crystal & functional & elastic constant C44 [GPa] & Poisson's ratio (Hill average) & longitudinal speed of sound in a polycrystal [km/s] & transverse speed of sound in a polycrystal [km/s] & elastic Debye temperature [K] \\
\hline
B2 LuZn & DFT (PBEsol) & 58.89 & 0.265 & 3.650 & 2.063 & 250.6 \\